Calculated properties

| crystal | case | method | 300 K electron mobility averaged over x, y and z [cm²/Vs] | μn (∥ stress, 300 K) [cm²/Vs] | average electron mobility perpendicular to the stress at room temperature [cm²/Vs] |
|---|---|---|---|---|---|
| rutile germania | ε_[001] = +2%, uniaxial | PBEsol on HSE06 bands+SOC | 485.4 | 602.4 | 426.9 |